Calculated properties

compound  symmetry  system  theory  remark  result
HfSiO4  I41/amd, #141  B_{Si}–Y_{Hf} center, charge -1, spin 1/2, about Cs symmetry, nucleus: O with 1 B at 1.48 Å, 1 Hf at 2.20 Å and 1 Y at 2.44 Å, with the most spin  DFT-HSE06  -  ¹⁷O Fermi contact term -38.2 MHz; anisotropic part b of the ¹⁷O hyperfine interaction (A∥ = a_iso + 2b) -77.8 MHz; net unpaired spin inside the atomic Voronoi polyhedron 0.478 electrons; net s-electron spin within the atom's projector augmented-wave sphere 0.008 electrons; spin-up minus spin-down p occupation in the atom's PAW sphere 0.404 electrons
O vacancy (V_O) in an MIM stack of amorphous SiO2 with TiN(001) electrodes, 1.7 more O atoms/nm²  -  in a-SiO2, 6.2 Å from the outermost atomic plane of the electrode at interface 2, coordinated by 2 Si, 8.6×10¹³ cm⁻²  LAK  one site in one model  equilibrium defect charge state at the electrode's Fermi level 0.00 e; Bader electrons gained by the electrode from the defect 0.00
InAlP2:Sn (P-4m2, [Sn] = 6.8×10²⁰ cm⁻³, 6.25% of In sites)  -  ordered alloy, neutral dopants in a periodic supercell, undoped r2SCAN lattice parameters, without SOC  HSE06 on r2SCAN geometries  not checked against measurements; a negative gap means that bands overlap; its carriers are neither clearly free nor bound  calculated Eg between filled and empty bands (doped supercell, sampled k-points) -0.010 eV
pristine Cu2O(111) after adsorption of 9.7 HBr/nm²  -  periodic surface cell, 1.24 nm² in area  r2SCAN+rVV10  a rebuilt layer, which a real surface needn't reach  mean Bader charge before the modification, lifted surface O bonded to 2 H of the added atoms -1.08 e; average Bader charge after modification on lifted surface O bonded to 2 added H -1.18 e
the reaction Ru(acac)2(CO)2* → Ru(acac)2(CO)* + CO* on Al-terminated RuAl(100) precovered with 2.5 CH3 per nm²  -  1.61 nm² cell, acac: acetylacetonate  harmonic transition-state theory on optB88-vdW//rev-vdW-DF2  the same calculation in rev-vdW-DF2 missed its lab check on clean surfaces' barriers; any barrier to entering the layer is left out; may be too fast, as any rise to the separated fragments isn't counted  log10(sr) at 300 °C, with sr the reactive sticking coefficient without blocking by the layer 0.0
monoclinic HfO2  P21/c, #14  Ba_{Hf}–Nb_{Hf} center, charge 0, spin 1/2, about C1 symmetry, nucleus: O with 3 Hf at 2.05 to 2.12 Å, 2.66 Å from the atom with the most spin  r2SCAN on HSE06 geometries  this charge is never the stable one  CQ(¹⁷O) -0.52 MHz; net unpaired spin inside the atomic Voronoi polyhedron 0.028 electrons
bixbyite Y2O3  -  Al_{Y}–H_{i} center, charge +2, spin 1/2, on the Y site with 6 O at a mean 2.28 Å, about C1 symmetry, nucleus: O with 3 Y at 2.25 to 2.35 Å, with the most spin  DFT-HSE06  -  ¹⁷O Fermi contact term -42.5 MHz; anisotropic part b of the ¹⁷O hyperfine interaction (A∥ = a_iso + 2b) -123 MHz; CQ(¹⁷O) -14.8 MHz; quadrupole asymmetry parameter 0.08; net unpaired spin inside the atomic Voronoi polyhedron 0.841 electrons; net s-electron spin within the atom's projector augmented-wave sphere 0.011 electrons
WC  P-6m2  Zr on W's site  PBEsol on r2SCAN geometries  not checked against measurements; may not be converged with the cell's size  Zr impurity formation energy, referenced to bulk Zr and bulk W 1.08 eV